First-principles data

Q: What does PBEsol give for tetragonal Zn2Co4HfGe (P4/mmm, no. 123)?
A: The elastic constant C33 is 234.9 GPa, the elastic constant C44 is 109.3 GPa, the Poisson's ratio (Hill average) is 0.319, the longitudinal speed of sound in a polycrystal is 5.353 km/s, the transverse speed of sound in a polycrystal is 2.761 km/s and the elastic Debye temperature is 400.4 K.

Task: estimate the HSE06 result for hexagonal Ni3V (P6_3/mmc, no. 194).
Answer: elastic constant C33 411.7 GPa, elastic constant C44 72.30 GPa, Poisson's ratio (Hill average) 0.310, longitudinal speed of sound in a polycrystal 6.559 km/s, transverse speed of sound in a polycrystal 3.442 km/s and elastic Debye temperature 518.8 K

Task: estimate the PBEsol result for tetragonal ZnTiMg (P4/nmm, no. 129).
Answer: elastic constant C33 106.7 GPa, elastic constant C44 60.76 GPa, Poisson's ratio (Hill average) 0.245, longitudinal speed of sound in a polycrystal 5.358 km/s, transverse speed of sound in a polycrystal 3.115 km/s and elastic Debye temperature 398.3 K

Q: What does HSE06 give for Ta2MoSi2 (P4/mbm)?
A: The elastic constant C33 is 316.3 GPa, the elastic constant C44 is 168.0 GPa, the Poisson's ratio (Hill average) is 0.258, the longitudinal speed of sound in a polycrystal is 6.085 km/s, the transverse speed of sound in a polycrystal is 3.477 km/s and the elastic Debye temperature is 465.4 K.

Q: What does r2SCAN give for tetragonal cesium tetrafluoromanganate(II) (Cs2MnF4) (I4/mmm, no. 139) (remark: not the ground state)?
A: The elastic constant C33 is 58.82 GPa, the elastic constant C44 is 9.52 GPa, the largest spin moment on one atom is 4.404 μB, the Poisson's ratio (Hill average) is 0.319, the longitudinal speed of sound in a polycrystal is 3.504 km/s and the transverse speed of sound in a polycrystal is 1.805 km/s.

Task: estimate the r2SCAN result for tetragonal Ti2LaBaN5 (P4/mmm, no. 123).
Answer: elastic constant C33 237.3 GPa, elastic constant C44 78.54 GPa, Poisson's ratio (Hill average) 0.319, longitudinal speed of sound in a polycrystal 6.524 km/s, transverse speed of sound in a polycrystal 3.361 km/s and elastic Debye temperature 461.7 K

Task: estimate the PBEsol result for rhombohedral CsLaSeTe (R3m, no. 160).
Answer: elastic constant C33 51.73 GPa, elastic constant C44 18.62 GPa, Poisson's ratio (Hill average) 0.269, longitudinal speed of sound in a polycrystal 3.178 km/s, transverse speed of sound in a polycrystal 1.786 km/s and elastic Debye temperature 175.8 K

Q: What does PBEsol give for tetragonal Ag3Ir4W (I4/mmm, no. 139)?
A: The elastic constant C33 is 305.8 GPa, the elastic constant C44 is 107.4 GPa, the Poisson's ratio (Hill average) is 0.328, the longitudinal speed of sound in a polycrystal is 4.583 km/s, the transverse speed of sound in a polycrystal is 2.320 km/s and the elastic Debye temperature is 313.2 K.

Task: estimate the PBEsol+D3(BJ) result for tetragonal CdMgTe2 (P-4m2, no. 115).
Answer: elastic constant C33 47.44 GPa, elastic constant C44 14.33 GPa, Poisson's ratio (Hill average) 0.379, longitudinal speed of sound in a polycrystal 3.346 km/s, transverse speed of sound in a polycrystal 1.476 km/s and elastic Debye temperature 154.4 K

Q: What does PBEsol give for tetragonal BiGaNi2Hf2 (P-4m2, no. 115) (at the lattice parameters of Hf2Pt2GaBi)?
A: The elastic constant C33 is 139.1 GPa, the elastic constant C44 is 48.20 GPa, the Poisson's ratio (Hill average) is 0.198, the longitudinal speed of sound in a polycrystal is 3.646 km/s, the transverse speed of sound in a polycrystal is 2.237 km/s and the elastic Debye temperature is 268.2 K.

Q: What does PBEsol give for trigonal Al3Ga2InAs6 (P3m1, no. 156)?
A: The elastic constant C33 is 144.3 GPa, the elastic constant C44 is 29.51 GPa, the Poisson's ratio (Hill average) is 0.271, the Vickers hardness (empirical estimate) is 5.539 GPa, the longitudinal speed of sound in a polycrystal is 5.046 km/s and the transverse speed of sound in a polycrystal is 2.828 km/s.

Q: What does PBEsol give for rhombohedral BiCsSe2 (R3m, no. 160)?
A: The elastic constant C33 is 64.39 GPa, the elastic constant C44 is 19.69 GPa, the Poisson's ratio (Hill average) is 0.280, the longitudinal speed of sound in a polycrystal is 3.037 km/s, the transverse speed of sound in a polycrystal is 1.680 km/s and the elastic Debye temperature is 173.7 K.

Q: What does r2SCAN give for tetragonal SnNb7 (I4/mmm, no. 139)?
A: The elastic constant C33 is 225.5 GPa, the elastic constant C44 is 35.06 GPa, the Poisson's ratio (Hill average) is 0.382, the longitudinal speed of sound in a polycrystal is 5.102 km/s, the transverse speed of sound in a polycrystal is 2.233 km/s and the elastic Debye temperature is 283.9 K.

Task: estimate the r2SCAN result for CaNiN (P42/mmc).
Answer: elastic constant C33 148.8 GPa, elastic constant C44 45.39 GPa, Poisson's ratio (Hill average) 0.284, longitudinal speed of sound in a polycrystal 6.762 km/s, transverse speed of sound in a polycrystal 3.713 km/s and elastic Debye temperature 504.2 K

Task: estimate the PBEsol result for tetragonal Cs2N3Cl (P4/mbm, no. 127).
Answer: elastic constant C33 33.95 GPa, elastic constant C44 6.47 GPa, Poisson's ratio (Hill average) 0.290, longitudinal speed of sound in a polycrystal 2.772 km/s, transverse speed of sound in a polycrystal 1.507 km/s and elastic Debye temperature 170.6 K

Task: estimate the r2SCAN result for tetragonal magnesium indium selenide (MgIn2Se4) (P-42m, no. 111).
Answer: elastic constant C33 44.33 GPa, elastic constant C44 23.74 GPa, Poisson's ratio (Hill average) 0.285, longitudinal speed of sound in a polycrystal 3.517 km/s, transverse speed of sound in a polycrystal 1.929 km/s and elastic Debye temperature 209.4 K

Task: estimate the LDA result for tetragonal Al2TlZr (P4/mmm, no. 123).
Answer: elastic constant C33 147.6 GPa, elastic constant C44 43.13 GPa and Poisson's ratio (Hill average) 0.354

Q: What does PBEsol give for tetragonal Co9Cr2Ti (P4/mmm, no. 123)?
A: The elastic constant C33 is 428.0 GPa, the elastic constant C44 is 204.3 GPa, the Poisson's ratio (Hill average) is 0.248, the longitudinal speed of sound in a polycrystal is 7.391 km/s, the transverse speed of sound in a polycrystal is 4.279 km/s and the elastic Debye temperature is 647.8 K.

Task: estimate the PBEsol result for Mo2Ru5 (R-3m).
Answer: elastic constant C33 590.0 GPa, elastic constant C44 135.9 GPa, Poisson's ratio (Hill average) 0.289, longitudinal speed of sound in a polycrystal 6.628 km/s, transverse speed of sound in a polycrystal 3.611 km/s and elastic Debye temperature 498.2 K

Task: estimate the PBEsol result for tetragonal InNaSe2 (I-42d, no. 122).
Answer: elastic constant C33 20.38 GPa, elastic constant C44 12.60 GPa, Poisson's ratio (Hill average) 0.369, longitudinal speed of sound in a polycrystal 2.844 km/s, transverse speed of sound in a polycrystal 1.295 km/s and elastic Debye temperature 140.0 K

Task: estimate the r2SCAN result for trigonal Ti6CO2 (P-31m, no. 162).
Answer: elastic constant C33 342.2 GPa, elastic constant C44 60.03 GPa, Poisson's ratio (Hill average) 0.319, longitudinal speed of sound in a polycrystal 7.846 km/s, transverse speed of sound in a polycrystal 4.049 km/s and elastic Debye temperature 583.6 K

Task: estimate the HSE06 result for tetragonal strontium thioaluminate (SrAl2S4) (I422, no. 97).
Answer: elastic constant C33 126.3 GPa, elastic constant C44 23.83 GPa, Poisson's ratio (Hill average) 0.240, longitudinal speed of sound in a polycrystal 5.039 km/s, transverse speed of sound in a polycrystal 2.945 km/s and elastic Debye temperature 338.8 K

Q: What does PBEsol give for rhombohedral NaSbSe2 (R-3m, no. 166)?
A: The elastic constant C33 is 53.55 GPa, the elastic constant C44 is 23.12 GPa, the Poisson's ratio (Hill average) is 0.256, the longitudinal speed of sound in a polycrystal is 3.763 km/s, the transverse speed of sound in a polycrystal is 2.155 km/s and the elastic Debye temperature is 242.6 K.

Q: What does rVV10 give for Sb2Se2Te (R3m)?
A: The elastic constant C33 is 45.39 GPa, the elastic constant C44 is 23.99 GPa and the Poisson's ratio (Hill average) is 0.257.

Task: estimate the PBEsol result for tetragonal Al5Co2Ta (I4/mmm, no. 139).
Answer: elastic constant C33 256.7 GPa, elastic constant C44 116.2 GPa, Poisson's ratio (Hill average) 0.217, longitudinal speed of sound in a polycrystal 6.723 km/s, transverse speed of sound in a polycrystal 4.040 km/s and elastic Debye temperature 559.3 K

Task: estimate the vdW-DF2 result for trigonal CdAuLaAs2 (P3m1, no. 156).
Answer: elastic constant C33 54.81 GPa, elastic constant C44 11.61 GPa and Poisson's ratio (Hill average) 0.311

Task: estimate the r2SCAN result for RuCo3Al4 (P4/mmm).
Answer: elastic constant C33 364.5 GPa, elastic constant C44 149.6 GPa, Poisson's ratio (Hill average) 0.224, longitudinal speed of sound in a polycrystal 7.522 km/s, transverse speed of sound in a polycrystal 4.487 km/s and elastic Debye temperature 649.5 K

Q: What does HSE06 give for tetragonal Rh6CrLu (P4/mmm, no. 123)?
A: The elastic constant C33 is 355.5 GPa, the elastic constant C44 is 146.9 GPa, the Poisson's ratio (Hill average) is 0.263, the longitudinal speed of sound in a polycrystal is 5.740 km/s, the transverse speed of sound in a polycrystal is 3.256 km/s and the elastic Debye temperature is 444.7 K.

Task: estimate the HSE06 result for hexagonal WNiAs2 (P6_3/mmc, no. 194).
Answer: elastic constant C33 283.4 GPa, elastic constant C44 133.7 GPa, Poisson's ratio (Hill average) 0.280, longitudinal speed of sound in a polycrystal 5.276 km/s, transverse speed of sound in a polycrystal 2.915 km/s and elastic Debye temperature 392.4 K

Q: What does HSE06 give for rhombohedral TaLaPb2O6 (R-3, no. 148)?
A: The elastic constant C33 is 145.2 GPa, the elastic constant C44 is 51.90 GPa, the Poisson's ratio (Hill average) is 0.317, the longitudinal speed of sound in a polycrystal is 4.106 km/s, the transverse speed of sound in a polycrystal is 2.127 km/s and the elastic Debye temperature is 283.9 K.

In the lab, TiO2 (P42/mnm) shows a C33 of 481.9 GPa (rutile), a C44 of 125 GPa (rutile, single crystal, 293 K) and a Poisson's ratio of 0.278 (rutile).
Task: estimate the PBEsol result for rutile TiO2 (P42/mnm).
Answer: elastic constant C33 497.3 GPa, elastic constant C44 119.1 GPa and Poisson's ratio (Hill average) 0.291

Q: What does PBEsol give for CsNa2AgO2 (I4/mmm)?
A: The elastic constant C33 is 63.91 GPa, the elastic constant C44 is 2.54 GPa and the Poisson's ratio (Hill average) is 0.382.